Computed values

Q: What does DFT-PBEsol give for Zr randomly substituted for Ta in tantalum (Ta) (Im-3m, cubic) (12.0 defects per 100 lattice sites)?
A: The shortest distance from Zr to the nearest Zr is 2.89 Å, the shortest distance from Zr to the nearest Ta is 2.78 Å and the shortest distance from Ta to the nearest Ta is 2.69 Å.